DFT results

LDA run on Ge₂Sb₂Te₅(010) surface (Cm), 12.2 Å film finished: ionization potential = 4.86 eV
r2SCAN run on rock-salt ClLi(110) surface (Fm3̄m), 8.9 Å film finished: ionization potential = 6.95 eV
LDA run on AsGe₅P₅Si (Cm), isolated sheet, 2 layers (remark: doubtful) finished: ionization potential = 5.07 eV
PBE0@PBE run on AgTlSe (Pnma), (010) surface, 11.5 Å film finished: ionization potential = 5.62 eV
PBE+D3(BJ) run on ordered W₀.₅Mo₀.₅Se₂ (Cm), isolated sheet, 2 layers (remark: doubtful) finished: ionization potential = 5.01 eV
HSE06@PBE run on rutile GeO2 (P42/mnm), (001) surface, 5.8 Å film finished: ionization potential = 9.52 eV
rev-vdW-DF2 run on ordered TiSe₀.₅S₀.₅(100) surface (Imm2), 6.6 Å film finished: ionization potential = 4.07 eV
r2SCAN run on GeN₂Zn(112̄0) surface (R3m), 4.8 Å film finished: ionization potential = 5.75 eV
r2SCAN run on InN, (101̄0) surface slab, about 12 Å thick, with Ga for the outermost In finished: ionization potential = 5.58 eV
LAK run on h-MgO(112̄0) surface (P6₃/mmc), 7.0 Å film finished: ionization potential = 5.68 eV [measured: MgO (Fm-3m): ionisation energy = 6.7 eV (MIES)]
PBE+D3(BJ) run on GaIn₃Se₂Te₂ (Cm), isolated sheet, 1 layer (remark: doubtful) finished: ionization potential = 5.61 eV
PBE run on ferroelectric LiNbO₃(112̄0) surface (R3c), 7.8 Å film finished: ionization potential = 7.18 eV
PBE+D3(BJ) run on N₂SiZn(112̄0) surface (R3m), 9.3 Å film finished: ionization potential = 5.41 eV
WC run on AlBN₂(112̄0) surface (P3m1), 4.3 Å film finished: ionization potential = 4.98 eV
LDA run on ordered Sn₀.₇₅Ge₀.₂₅Se₂ (P3̄m1), isolated sheet, 2 layers finished: ionization potential = 5.97 eV
LDA run on AsBeLi(100) surface (P4/nmm), 7.5 Å film finished: ionization potential = 4.35 eV
r2SCAN run on P, substitutional Sb (Sb_P) in a sheet, 12.5% Sb (remark: doubtful) finished: ionization potential = 6.20 eV
r2SCAN run on SSeSn(110) surface (Imma), 13.3 Å film finished: ionization potential = 6.05 eV
HSE06@PBE run on SiP (C2/m), sheet, 3 layers finished: ionization potential = 5.51 eV
r²SCAN+rVV10 run on rutile SnO2 (P42/mnm), (001) surface, 4.9 Å film finished: ionization potential = 6.55 eV [measured: SnO2 (P42/mnm): ionisation energy = 8.6 eV]
PBE+D3(BJ) run on PtS₂ (P3̄m1), isolated sheet, 3 layers finished: ionization potential = 5.40 eV
r²SCAN+rVV10 run on InGaSe2 (R3m), sheet, 1 layer (remark: doubtful) finished: ionization potential = 6.13 eV
PBEsol run on CdMnS2 (R3m), (11-20) surface, 6.1 Å film (remark: not the ground state) finished: ionization potential = 4.72 eV
LDA run on BiGeSbTe₄ (R3m), isolated sheet, 1 layer finished: ionization potential = 5.25 eV
PBE+D3(BJ) run on AsCd₂Cl(112̄0) surface (P3m1), 6.8 Å film finished: ionization potential = 5.23 eV
PBE run on AsGa₂InSb₂(112̄0) surface (P3m1), 8.6 Å film finished: ionization potential = 4.50 eV
PBE+D3 run on CdBiO2Cl (P21/m), sheet, 1 layer finished: ionization potential = 6.62 eV
LDA run on BiNaSe₂(001) surface (Fd3̄m), 12.1 Å film finished: ionization potential = 5.16 eV
PBEsol run on Ge₃STe₂(010) surface (Cm), 8.1 Å film finished: ionization potential = 4.81 eV
r²SCAN+rVV10 run on InSb(110) surface, 7.0 Å film finished: ionization potential = 4.83 eV [measured: ionisation energy = 4.77 eV (single crystal, (110) face, photoelectric threshold)]
LDA run on ordered ZnS₀.₅Se₀.₅(112̄0) surface (P3m1), 9.6 Å film finished: ionization potential = 6.02 eV
r²SCAN+rVV10 run on MgO₆Sn₅ (Cm), isolated sheet, 2 layers (remark: doubtful) finished: ionization potential = 5.11 eV